{"formula": "a-Sn0.3333O0.6667", "case": "V_Sn, site-averaged", "xc": "DFT-HSE06", "remark": "this method missed its lab check; a learned potential made the glass; only 3 of 6 sites gave a value", "Et − EV, vertical transition -4 → -3 [eV]": 1.10, "vertical charge transition level below the CBM, charge -4 to -3 [eV]": 1.29}
{"formula": "a-Ta2O5-Y2O3 (29 mol% Y2O3, balance Ta2O5)", "xc": "r²SCAN+rVV10", "remark": "a learned potential made the glass", "minimum thermal conductivity κ_min at 300 K from the Cahill model [W/m·K]": 0.78, "high-temperature amorphous limit of thermal conductivity (Cahill–Pohl) [W/m·K]": 0.85, "compressional wave velocity [km/s]": 4.13, "transverse sound velocity [km/s]": 2.31}
{"formula": "a-Zr0.5Ir0.1N0.4", "xc": "DFT-r2SCAN", "remark": "a learned potential made the glass; this method failed its lab check", "total thermal conductivity k (100 K) [W/m·K]": 1.01, "total thermal conductivity k (150 K) [W/m·K]": 1.42, "total thermal conductivity k (200 K) [W/m·K]": 1.79, "total thermal conductivity k (250 K) [W/m·K]": 2.13, "total thermal conductivity k (400 K) [W/m·K]": 3.15, "total thermal conductivity k (500 K) [W/m·K]": 3.83}
{"formula": "a-H0.37B0.36Si0.27 (2.069 g/cc)", "xc": "r²SCAN+rVV10", "remark": "a learned potential made the glass; this method failed its lab check; its conductivities tend to be low", "κAF(300 K) [W/m·K]": 0.536, "α(300 K) [mm²/s]": 0.258}